First-principles data

[LDA] bilayer of H-MoSTe (Te-Mo-S from the bottom) on MoSe2 midway between AbA BcB and AbA CaC stacking, stacking sequence read from the bottom up, capital letters denote anions, lattice-matched by strain (remark: not checked against measurements): total energy minus that of the AbA BcB stacking sequence = 13.43 meV per unit cell, interlayer separation measured between the facing planes of atoms = 3.406 Å, dipole potential step (upper vacuum relative to lower vacuum) = -1267.4 mV